Al₃ZnSc₂ (space group Pmm2), lithium dopant on a zinc site (Li_Zn), x_Li = 25%
functional: MVS
average DOS within approximately ±0.4 eV of the Fermi level: 0.468 states/eV per atom

ordered CaZn₂Ge₀.₅Si₁.₅ (space group P4̄m2), neutral zinc vacancy (V_Zn) (site 1 of 3), simulation box of 30 atoms
functional: optB86b-vdW
average DOS within approximately ±0.4 eV of the Fermi level: 0.252 states/eV per atom